DFT results

According to HSE06, W on Hf's site near the interface of monoclinic HfO2(001) on amorphous SiO2 (1.1 Å from interface 2 on the m-HfO2 side, 7-fold O-coordinated site) (remark: one site in one model; this method missed its lab check; includes rebonding) has an E_opt(-1→0) above the valence-band top of monoclinic HfO2 of 3.89 eV, a relaxation energy after the vertical transition from charge -1 to 0 of 1.24 eV and a configuration coordinate displacement ΔQ for the 0/-1 transition of 5.4 amu^½ Å.